We ran WC on MnTiO<sub>4</sub> (P2<sub>1</sub>/c) (ε<sub>biax</sub> = +2% in the (001) plane) and found that its magnetic moment is 0.0 μB/atom.
We ran optB86b-vdW on CoMg<sub>2</sub>PN<sub>4</sub> (I-42m) and found that its magnetic moment is 0.0 μB/atom.
When PtTbAs (F-43m) is calculated with DFT-HSE06, the magnetic moment is 2.0 μB/atom.
We ran DFT-r2SCAN on Al<sub>5</sub>Mn<sub>3</sub> (Cmmm) (ε<sub>biax</sub> = -0.75% in the (001) plane) and found that its magnetic moment is 0.0 μB/atom.